Computed values

* O on C's site with added H near the interface of nitrided SiO2 on the polar faces of 4H-SiC, interface 1, nitrided SiO2 against the Si face ((0001)) of 4H-SiC, 0.9 Å into the 4H-SiC: HSE06 (remark: one site in one model; not checked against measurements) ΔE_rxn of passivation by atom exchange with molecular H2 (< 0 if exothermic, mid-gap Fermi level in 4H-SiC) -0.24 eV